Calculated properties

According to HSE06, Ni2IrAu [P4/mmm] has a calculated band gap of 0.0 eV.

At the r2SCAN level, AcRu$_{2}$B$_{2}$ [Fddd] shows a unscreened plasma energy of free electrons of 2.64 eV, a least unscreened plasma energy over polarisations of 2.16 eV, a lowest plasmon of 12.99 eV, a sunlight absorbed by an opaque piece of 50 %, a daylight through a 10 nm film of 22 % and a width of hyperbolic range of 0.00 eV.

According to r2SCAN+U, Na2CoHfF8 [Cmmm] has an electron density of states mass of 23 m_e, an effective density of conduction states at 300 K of 2.8e+21 per cm³, a distance to the next conduction band of its spin of 0.38 eV, a distance to the conduction bottom of the other spin of 0.80 eV, a hole density of states mass of 22 m_e and an effective density of valence states at 300 K of 2.7e+21 per cm³.

According to r2SCAN+U, MgCdCo$_{2}$F$_{8}$ [Cmmm] has a mean Bader basin volume (Mg) of 4.5 Å³, a mean Bader basin volume (Cd) of 14.1 Å³, a mean Bader basin volume (Co) of 9.5 Å³ and a mean Bader basin volume (F) of 13.8 Å³.

According to r2SCAN, Sc$_{2}$Ag$_{2}$Ga$_{3}$ [Cmcm] has a resistivity times mean free path along worst axis of 28.9 ×10⁻¹⁶ Ω m².

According to r2SCAN, EuNiIn$_{2}$ [Cmcm] has a log moment slope with log volume of -0.03 and a hydrostatic bulk modulus of 57.5 GPa.

According to r2SCAN, LaNi2Sn2 [I4/mmm] has an interband ε2 (3 eV) of 9.2 and an interband ε2 (5 eV) of 11.

At the r2SCAN+rVV10 level, SrPtSb$_{2}$ [P2$_{1}$/m] shows an interband ε2 (0.5 eV) of 63, an interband ε2 (0.75 eV) of 36, an interband ε2 (1 eV) of 22, an interband ε2 (1.25 eV) of 15, an interband ε2 (1.5 eV) of 14 and an interband ε2 (2 eV) of 12.